B_N (next to 3 Hf and 3 Nb) in HfTiNbN3 (P3m1) (1-in-27 replacement) was studied in DFT (PBEsol) (remark: doubtful: the result may have an error that comes from the set-up or the analysis), where its density of states within about 0.4 eV of the Fermi energy equals 0.389 states/eV per atom. BaCo2O3 (P2/m) was studied in DFT-LDA, where its density of states within about 0.4 eV of the Fermi energy equals 0.895 states/eV per atom, its electron spin polarization in an energy window around E_F equals -64.59 % and its maximum site-projected spin moment equals 1.424 Bohr magnetons. Within BLYP, Ni_Ru (site 4 of 6) in MoRu5 (P-6m2) (x_Ni = 3.33%) is found to have a density of states within about 0.4 eV of the Fermi energy of 0.950 states/eV per atom. Within MN15-L, a neutral Y vacancy in YTiIr2Al (I-4m2) (25-atom cell) is found to have a density of states within about 0.4 eV of the Fermi energy of 0.649 states/eV per atom. Zr substituting for W (site 2 of 3) in W3MoCrN5 (P3m1) (1 in 12) was studied in r2SCAN meta-GGA, where its density of states within about 0.4 eV of the Fermi energy equals 0.614 states/eV per atom. Within r²SCAN+SOC, V_Sc^0 in MgScNb2N4 (P2/m) (supercell size: 32 atoms) is found to have a density of states within about 0.4 eV of the Fermi energy of 0.306 states/eV per atom. YCrPt6 (P4/mmm) was studied in DFT (PBEsol), where its density of states within about 0.4 eV of the Fermi energy equals 0.948 states/eV per atom, its electron spin polarization in an energy window around E_F equals 45.00 % and its maximum site-projected spin moment equals 2.568 Bohr magnetons. A neutral Pt interstitial in La2Pt3InGa4 (P-4m2) (30-atom cell) was studied in BEEF-vdW, where its density of states within about 0.4 eV of the Fermi energy equals 0.518 states/eV per atom. Co_Pd in PdAu3 (P63/mmc) (1-in-6 replacement) was studied in HSE06 hybrid DFT, where its density of states within about 0.4 eV of the Fermi energy equals 0.251 states/eV per atom, its electron spin polarization in an energy window around E_F equals -0.56 %, its total spin moment m_s of the cell equals 2.099 Bohr magnetons and its maximum site-projected spin moment equals 2.085 Bohr magnetons. Within r2SCAN meta-GGA, Bi_Ti (site 2 of 3) in Ti2CrN3 (C2/m) (x_Bi = 12.5%) (remark: doubtful) is found to have a density of states within about 0.4 eV of the Fermi energy of 0.371 states/eV per atom, an electron spin polarization in an energy window around E_F of -24.24 %, a total spin moment m_s of the cell of 6.627 Bohr magnetons and a maximum site-projected spin moment of 2.304 Bohr magnetons. Within HSE06 hybrid DFT, Ni_Si^0 (next to 3 Si and 4 Ti) in TiNiSi4 (C2/m) (supercell size: 36 atoms) is found to have a density of states within about 0.4 eV of the Fermi energy of 0.285 states/eV per atom. Within r2SCAN meta-GGA, V_As^0 (8-fold site) in Ca6As3O2 (I4/mmm) (supercell size: 33 atoms) is found to have a density of states within about 0.4 eV of the Fermi energy of 0.080 states/eV per atom. Within r2SCAN meta-GGA, ordered Sn0.1875Si0.3125Ge0.5 (R3m) is found to have a density of states within about 0.4 eV of the Fermi energy of 0.049 states/eV per atom. ordered Hf2NiAs0.75P0.25 (Cm) was studied in HISS, where its density of states within about 0.4 eV of the Fermi energy equals 0.400 states/eV per atom. Within revTPSS, Ta4CN3 (P-6m2) is found to have a density of states within about 0.4 eV of the Fermi energy of 0.359 states/eV per atom. Within r²SCAN+rVV10, tetragonal Nb4N3 is found to have a density of states within about 0.4 eV of the Fermi energy of 0.373 states/eV per atom. TiWCu (P4/nmm) was studied in DFT-LDA, where its density of states within about 0.4 eV of the Fermi energy equals 0.571 states/eV per atom. Ti2Ru3Ni2Al3 (P4mm) was studied in HSE06 hybrid DFT, where its density of states within about 0.4 eV of the Fermi energy equals 0.220 states/eV per atom. H_i^0 in Sc5Sn3 (P63/mcm) (supercell size: 32 atoms) was studied in HSE06 hybrid DFT, where its density of states within about 0.4 eV of the Fermi energy equals 0.470 states/eV per atom. Within SG4, a neutral Rh vacancy in LaRh2B2N (I4/mmm) (30-atom cell) is found to have a density of states within about 0.4 eV of the Fermi energy of 0.256 states/eV per atom. Ga_i^0 in Ba2Pd4Zn3Ga (P-4m2) (supercell size: 30 atoms) was studied in SG4, where its density of states within about 0.4 eV of the Fermi energy equals 0.464 states/eV per atom. Within MS-PBEl, MgY3Ag4 (P4/mmm) is found to have a density of states within about 0.4 eV of the Fermi energy of 0.681 states/eV per atom. Ni3GaTe2 (P63/mmc) was studied in v2-sregTM, where its density of states within about 0.4 eV of the Fermi energy equals 0.598 states/eV per atom. Within GAM, Co_Zr^0 in Zr4Co7Ge6 (Im-3m) (supercell size: 34 atoms) (remark: doubtful) is found to have a density of states within about 0.4 eV of the Fermi energy of 0.675 states/eV per atom, an electron spin polarization in an energy window around E_F of -21.41 %, a total spin moment m_s of the cell of 3.069 Bohr magnetons and a maximum site-projected spin moment of 1.837 Bohr magnetons. TiAl3 (I4/mmm) was studied in HSE12s, where its density of states within about 0.4 eV of the Fermi energy equals 0.295 states/eV per atom. ZrTi6Sn4 (R-3m) was studied in HSE06 hybrid DFT, where its density of states within about 0.4 eV of the Fermi energy equals 0.721 states/eV per atom. Within r2SCAN meta-GGA, Rh_Ti in Ti2AlC MAX phase (1-in-16 replacement) is found to have a density of states within about 0.4 eV of the Fermi energy of 0.448 states/eV per atom. Fe2Rh4Pt3 (C2/m) was studied in TM (remark: not the ground state), where its density of states within about 0.4 eV of the Fermi energy equals 1.162 states/eV per atom, its electron spin polarization in an energy window around E_F equals 3.66 % and its maximum site-projected spin moment equals 3.032 Bohr magnetons. Ru_Ti^0 (site 1 of 3) in Ti6RuAlC4 (P-6m2) (supercell size: 48 atoms) was studied in r²SCAN+rVV10, where its density of states within about 0.4 eV of the Fermi energy equals 0.385 states/eV per atom. A neutral O interstitial in Y3Zn11 (C2/m) (28-atom cell) was studied in r2SCAN meta-GGA, where its density of states within about 0.4 eV of the Fermi energy equals 0.382 states/eV per atom. Co_Fe in Ru3FeGa2 (P4/mmm) (1-in-4 replacement) was studied in r2SCAN meta-GGA (remark: doubtful: the cells may be in different spin or electronic states, so their differences needn't come from the stated change), where its density of states within about 0.4 eV of the Fermi energy equals 0.755 states/eV per atom, its electron spin polarization in an energy window around E_F equals -10.76 % and its total spin moment m_s of the cell equals 2.46 Bohr magnetons. Within MS1, V13W3 (Amm2) is found to have a density of states within about 0.4 eV of the Fermi energy of 1.412 states/eV per atom.